HSE06 run on In3SbTe2 (space group P-3m1) finished: near-Fermi-level density of states (DOS, window half-width ≈ 0.4 eV) = 0.278 states/eV per atom
HSE06+D3 run on SnZrBr₆ (space group C2/m), 2D form, 2 ML (remark: doubtful) finished: hole conductivity effective mass (directional harmonic mean) = 0.285 m_e
r²SCAN run on Ga4NP2As (space group P3m1), neutral Ga-on-As antisite, 32-atom cell finished: near-Fermi-level density of states (DOS, window half-width ≈ 0.4 eV) = 0.066 states/eV per atom
LDA run on Sc₅Co₂Au (space group Fmmm), neutral Co vacancy defect (site 2 of 2), calculated in a cell of 32 atoms finished: near-Fermi-level density of states (DOS, window half-width ≈ 0.4 eV) = 1.162 states/eV per atom